Calculated properties

1. La2MgZnN (P4/mmm), pressurized to 4.5 GPa: LDA density of states within about 0.2 eV of the Fermi level 0.656 states/eV per atom
2. ordered Cd0.25Hg0.75O (Pm): r2SCAN+D3(BJ) mean electron mass 1.64 m_e
3. KNaAsH (P3m1), in the KNaPH lattice: r2SCAN+D3(BJ)-ATM calculated smallest direct gap 1.840 eV
4. AgLaF4 (P4/mmm): HSE06+BSE (remark: doubtful) binding energy of the lowest direct exciton 1.597 eV, refractive index at 589 nm with excitons 1.584